Simulation summary

Within r²SCAN, RbLi2YF6 in C2/m is found to have an elastic shear modulus of 28 GPa and a Young modulus of 70 GPa.
Within HSE, Ba2CaMoO6 in I4/m, no. 87 is found to have a computed minimum direct energy gap of 3.64 eV, a ρ_calc of 5.74 g/cm^3 and a decomposition energy ΔE_d (compound minus competing phases) of -39 meV per atom.
Within r²SCAN, CePtIn4 in Cmcm, no. 63 is found to have a site magnetic moment (max.) of 1.05 μB and a magnitude of the spin polarisation P at the Fermi energy of 0.0 %.
CaTiF6 (calcium fluorotitanate) in Fm-3m, no. 225 was studied in HSE, where its formation energy from the elements equals -3.83 eV/atom.
(C3H3N3)2(I2) in C2/m, no. 12 was studied in HSE, where its computed band gap E_g equals 3.60 eV.
Lu2CI2 in P3m1, no. 156 was studied in HSE, where its computed minimum direct energy gap equals 1.73 eV.
Within r2SCAN+U, MgV3O4 in R-3m, no. 166 is found to have a formation energy from the elements of -2.34 eV/atom.
FeRhTe in F-43m was studied in r²SCAN, where its volume per atom equals 18.8 Å³ per atom.
CuNbS2 in P-6m2, no. 187 was studied in r²SCAN, where its elastic shear modulus equals 37 GPa and its Young modulus equals 100 GPa.
Ag2BiTaO6 in R-3, no. 148 was studied in r²SCAN, where its ρ_calc equals 9.16 g/cm^3, its decomposition energy ΔE_d (compound minus competing phases) equals 117 meV per atom and its atomisation energy per atom equals 4.68 eV/atom.
Within GGA-PBE, YH (yttrium monohydride) in P4/mmm, no. 123 is found to have a formation energy from the elements of -0.48 eV/atom.
EuThIr4 in F-43m, no. 216 was studied in r²SCAN, where its incompressibility equals 203 GPa.
Cr2O3(AsO4) in P-1, no. 2 was studied in r2SCAN+U, where its formation energy from the elements equals -1.71 eV/atom.
Within rev-vdW-DF2, MgRuSn4 in I4/mcm, no. 140 is found to have a formation energy from the elements of -0.21 eV/atom.
LaMnFeGe2 in I-4m2 was studied in r²SCAN, where its net magnetization equals 0.00 μ_B/atom.
Within r²SCAN, KInSn2 in P212121 is found to have a ρ_calc of 5.05 g/cm^3, a decomposition energy ΔE_d (compound minus competing phases) of 7 meV per atom and an atomisation energy per atom of 2.70 eV/atom.
Tl2CuMnCl6 in Pbam, no. 55 was studied in r2SCAN+rVV10, where its volume per atom equals 23.3 Å³ per atom.
MgWTeO6 in P21212, no. 18 was studied in GGA-PBE, where its formation energy from the elements equals -1.92 eV/atom.
Within r²SCAN, Heusler Fe2VSi is found to have an incompressibility of 209 GPa.
Within r²SCAN, PdAs2O6 (palladium(II) metaarsenate) in P-31m, no. 162 is found to have a net magnetization of 0.00 μ_B/atom.
Within r2SCAN+U, Cs2CrF5 in P4/mmm, no. 123 is found to have a ρ_calc of 3.97 g/cm^3 and a decomposition energy ΔE_d (compound minus competing phases) of -14 meV per atom.
Within GGA-PBE, RbSbF6 (rubidium hexafluoroantimonate) in P1, no. 1 is found to have a computed band gap E_g of 5.46 eV.
Within GGA-PBE, EuO(OH) in R-3m is found to have a ρ_calc of 5.50 g/cm^3, a decomposition energy ΔE_d (compound minus competing phases) of 39 meV per atom, an atomisation energy per atom of 4.78 eV/atom and an electronic density of states at the Fermi level N(E_F) of 1.58 per eV per atom.
Within r2SCAN+rVV10, Cs2CdSnTe4 in I-42m is found to have a ρ_calc of 5.39 g/cm^3, a decomposition energy ΔE_d (compound minus competing phases) of -26 meV per atom and an atomisation energy per atom of 2.87 eV/atom.